Task: estimate the hybrid DFT (HSE06) result for the Bi4Y5S (0 0 1) surface (space group I4/m, tetragonal) (9.2-Å-thick slab) (remark: doubtful: it includes the strain energy of another functional's geometry).
Answer: surface energy γ 0.48 J/m^2

Task: estimate the HISS result for the CoRu4Ta2Ti3 (1 1 0) surface (space group P4mm, tetragonal) (4.3-Å-thick slab) (remark: doubtful: it includes the strain energy of another functional's geometry).
Answer: surface energy γ 2.57 J/m^2

Q: What does DFT-PBEsol give for the (100) surface of YFe4As2 (space group P42/mnm) (10.7 Å film)?
A: The surface energy γ is 1.89 J/m^2.

Q: What does vdW-DF-cx give for the Zn3Cd2S2Te3 (11-20) surface (space group R3m, rhombohedral) (8.4-Å-thick slab) (remark: doubtful: it includes the strain energy of another functional's geometry)?
A: The surface energy γ is 0.37 J/m^2.

Task: estimate the EAM (force field) result for the (100) surface of Pd5Ag7 (space group C2/m) (6.4 Å film).
Answer: surface energy γ 1.27 J/m^2

Q: What does rev-vdW-DF2 give for the WTaN (1 0 0) surface (space group P4/nmm, tetragonal) (7.7-Å-thick slab) (remark: doubtful: it includes the strain energy of another functional's geometry)?
A: The surface energy γ is 3.78 J/m^2.

Q: What does DFT (LDA) give for the Zr4CN3 (1 1 0) surface (space group P4/mmm, tetragonal) (4.6-Å-thick slab) (remark: doubtful: it includes the strain energy of another functional's geometry)?
A: The surface energy γ is 1.96 J/m^2.

Task: estimate the PET-OMAD-S (machine-learned potential) result for the SiS2 (1 1 0) surface (space group Pna21, orthorhombic) (13.9-Å-thick slab).
Answer: surface energy γ 0.57 J/m^2

Task: estimate the PET-OMAD-S (machine-learned potential) result for the YCaTeSe (11-20) surface (space group R3m, rhombohedral) (8.4-Å-thick slab).
Answer: surface energy γ 0.77 J/m^2

Task: estimate the r2SCAN+SOC result for the MoTa (1 0 0) surface (space group C2/m, monoclinic) (7.9-Å-thick slab) (remark: doubtful: it includes the strain energy of another functional's geometry).
Answer: surface energy γ 3.14 J/m^2

Task: estimate the DFT-PBEsol result for the BiAgBaTe3 (0 1 0) surface (space group P21/m, monoclinic) (6.8-Å-thick slab).
Answer: surface energy γ 0.48 J/m^2

Task: estimate the PET-MAD-S 1.6 (machine-learned potential) result for the In5Y4Ba (1 1 0) surface (space group P4/mmm, tetragonal) (5.3-Å-thick slab).
Answer: surface energy γ 0.84 J/m^2